Calculated properties

We ran a collision-limit estimate on r2SCAN-D4//PBE0-D3(BJ) on the gas-phase reaction SiMe3(OMe) → SiMe2(OMe) + Me (remark: not checked against measurements) and found that its log10 of an upper bound on the high-pressure rate constant in s⁻¹ (200 °C) is -20.8, its log10 of an upper bound on the high-pressure rate constant in s⁻¹ (300 °C) is -13.9 and its log10 of an upper bound on the high-pressure rate constant in s⁻¹ (400 °C) is -9.0.
When the gas-phase reaction SnCl3Br → SnCl3 + Br is calculated with a collision-limit estimate on ωB97M(2)//PBE0-D3(BJ) (remark: not checked against measurements), the log10 of an upper bound on the high-pressure rate constant in s⁻¹ (200 °C) is -16.2, the log10 of an upper bound on the high-pressure rate constant in s⁻¹ (300 °C) is -10.4 and the log10 of an upper bound on the high-pressure rate constant in s⁻¹ (400 °C) is -6.4.
We ran a collision-limit estimate on ωB97M-V//PBE0-D3(BJ) on the gas-phase reaction [Pb(NEt2)2]2 → 2 Pb(NEt2)2 (remark: not checked against measurements) and found that its log10 of an upper bound on the high-pressure rate constant in s⁻¹ (200 °C) is 4.5, its log10 of an upper bound on the high-pressure rate constant in s⁻¹ (300 °C) is 7.4 and its log10 of an upper bound on the high-pressure rate constant in s⁻¹ (400 °C) is 9.4.
We ran a collision-limit estimate on r2SCAN-D4//PBE0-D3(BJ) on the gas-phase reaction TaBr2 → TaBr + Br (remark: not checked against measurements; a ground state's spin is unsure; spin-orbit coupling is treated only roughly) and found that its log10 of an upper bound on the high-pressure rate constant in s⁻¹ (200 °C) is -35.5, its log10 of an upper bound on the high-pressure rate constant in s⁻¹ (300 °C) is -26.4 and its log10 of an upper bound on the high-pressure rate constant in s⁻¹ (400 °C) is -20.1.
When the gas-phase reaction ZnH(nPr) → ZnH + nPr is calculated with a collision-limit estimate on r2SCAN-D4//PBE0-D3(BJ) (remark: not checked against measurements), the log10 of an upper bound on the high-pressure rate constant in s⁻¹ (200 °C) is -10.8, the log10 of an upper bound on the high-pressure rate constant in s⁻¹ (300 °C) is -5.7 and the log10 of an upper bound on the high-pressure rate constant in s⁻¹ (400 °C) is -2.2.
We ran a collision-limit estimate on PBE0-D3(BJ) on the gas-phase reaction Te(CF3)2 → Te(CF3) + CF3 (remark: not checked against measurements; spin-orbit coupling is treated only roughly) and found that its log10 of an upper bound on the high-pressure rate constant in s⁻¹ (200 °C) is -2.9, its log10 of an upper bound on the high-pressure rate constant in s⁻¹ (300 °C) is 1.0 and its log10 of an upper bound on the high-pressure rate constant in s⁻¹ (400 °C) is 3.7.
When the gas-phase reaction Sn(NMe2)(OH)3 → Sn(NMe2)(OH)2 + OH is calculated with a collision-limit estimate on ωB97M(2)//PBE0-D3(BJ) (remark: not checked against measurements), the log10 of an upper bound on the high-pressure rate constant in s⁻¹ (200 °C) is -22.3, the log10 of an upper bound on the high-pressure rate constant in s⁻¹ (300 °C) is -15.2 and the log10 of an upper bound on the high-pressure rate constant in s⁻¹ (400 °C) is -10.3.
When the gas-phase reaction BiBr → Bi + Br is calculated with a collision-limit estimate on PBE0-D3(BJ) (remark: not checked against measurements; spin-orbit coupling is treated only roughly), the log10 of an upper bound on the high-pressure rate constant in s⁻¹ (200 °C) is -13.7, the log10 of an upper bound on the high-pressure rate constant in s⁻¹ (300 °C) is -8.8 and the log10 of an upper bound on the high-pressure rate constant in s⁻¹ (400 °C) is -5.3.
We ran a collision-limit estimate on PBE0-D3(BJ) on the gas-phase reaction SiH2(NCMe) → SiH2 + MeCN (NCMe: acetonitrile) (remark: not checked against measurements) and found that its log10 of an upper bound on the high-pressure rate constant in s⁻¹ (200 °C) is 4.7, its log10 of an upper bound on the high-pressure rate constant in s⁻¹ (300 °C) is 6.8 and its log10 of an upper bound on the high-pressure rate constant in s⁻¹ (400 °C) is 8.3.
We ran a collision-limit estimate on ωB97M(2)//PBE0-D3(BJ) on the gas-phase reaction Zr(NMe2)(OH)3 → Zr(NMe2)(OH)2 + OH (remark: not checked against measurements) and found that its log10 of an upper bound on the high-pressure rate constant in s⁻¹ (200 °C) is -40.1, its log10 of an upper bound on the high-pressure rate constant in s⁻¹ (300 °C) is -30.2 and its log10 of an upper bound on the high-pressure rate constant in s⁻¹ (400 °C) is -23.3.
We ran a collision-limit estimate on PBE0-D3(BJ) on the gas-phase reaction Hf(CH2SiMe3)(NMe2)3 → Hf(NMe2)3 + CH2SiMe3 (remark: not checked against measurements) and found that its log10 of an upper bound on the high-pressure rate constant in s⁻¹ (200 °C) is -16.4, its log10 of an upper bound on the high-pressure rate constant in s⁻¹ (300 °C) is -9.9 and its log10 of an upper bound on the high-pressure rate constant in s⁻¹ (400 °C) is -5.4.
When the gas-phase reaction SiH → Si + H is calculated with a collision-limit estimate on PBE0-D3(BJ) (remark: not checked against measurements), the log10 of an upper bound on the high-pressure rate constant in s⁻¹ (200 °C) is -17.1, the log10 of an upper bound on the high-pressure rate constant in s⁻¹ (300 °C) is -11.5 and the log10 of an upper bound on the high-pressure rate constant in s⁻¹ (400 °C) is -7.5.
We ran a collision-limit estimate on ωB97M-V//PBE0-D3(BJ) on the gas-phase reaction Si(NHMe)(NMe2)3 → Si(NMe2)3 + NHMe (remark: not checked against measurements) and found that its log10 of an upper bound on the high-pressure rate constant in s⁻¹ (200 °C) is -28.8, its log10 of an upper bound on the high-pressure rate constant in s⁻¹ (300 °C) is -20.3 and its log10 of an upper bound on the high-pressure rate constant in s⁻¹ (400 °C) is -14.3.
We ran a collision-limit estimate on ωB97M-V//PBE0-D3(BJ) on the gas-phase reaction Pd(PMe3)2 → Pd(PMe3) + PMe3 (remark: not checked against measurements) and found that its log10 of an upper bound on the high-pressure rate constant in s⁻¹ (200 °C) is 1.6, its log10 of an upper bound on the high-pressure rate constant in s⁻¹ (300 °C) is 4.5 and its log10 of an upper bound on the high-pressure rate constant in s⁻¹ (400 °C) is 6.5.
We ran a collision-limit estimate on CCSD(T)//PBE0-D3(BJ) on the gas-phase reaction RhCp(CO)(PH3) → RhCp(CO) + PH3 (remark: not checked against measurements; a ground state's spin is unsure) and found that its log10 of an upper bound on the high-pressure rate constant in s⁻¹ (200 °C) is -4.5, its log10 of an upper bound on the high-pressure rate constant in s⁻¹ (300 °C) is -0.6 and its log10 of an upper bound on the high-pressure rate constant in s⁻¹ (400 °C) is 2.2.
When the gas-phase reaction SiH3(NEt2) → SiH3 + NEt2 is calculated with a collision-limit estimate on ωB97M(2)//PBE0-D3(BJ) (remark: not checked against measurements), the log10 of an upper bound on the high-pressure rate constant in s⁻¹ (200 °C) is -22.6, the log10 of an upper bound on the high-pressure rate constant in s⁻¹ (300 °C) is -15.4 and the log10 of an upper bound on the high-pressure rate constant in s⁻¹ (400 °C) is -10.4.